Calculated properties

crystal & symmetry & theory & remark & result \\
\hline
Fm-3m TiN(100) on P42/nmc Zn3P2(001) & - & r2SCAN+rVV10 & this method failed a lab check: work of separation & work of separation 0.688 J/m² \\
NbTa electrode on a-Al₂O₃ & - & r2SCAN & a learned potential made the glass & work function of the parted electrode 3.79 eV; unrelaxed work of separation 3.00 J/m² \\
Al(100)/InSbS₃(001) & - & r2SCAN+rVV10 & - & shortest distance across 2.26 Å; interface dipole -0.830 eV \\
Mo(110)/ThO₂(111) interface & - & r2SCAN+rVV10 & - & spacing 1.71 Å \\
ZnTe(100)/CaCd₂As₂(101̄1), lattice match 3 & - & r2SCAN+rVV10 & - & work of separation 0.655 J/m²; shortest distance across 2.44 Å; interface dipole 0.703 eV \\
BN on HfSe2 & - & r2SCAN+rVV10 with HSE06 band edges & - & electron barrier from the lower sheet into the upper 3.72 eV \\
PtCoO₂(011̄2)/TiO₂(100) [P4₂/mnm] & - & r2SCAN+rVV10 & this method failed a lab check: work of separation & work of separation 0.756 J/m² \\
rhombohedral Mg₃TeO₆ & No. 148 & HSE06 & - & computed band gap 5.1 eV \\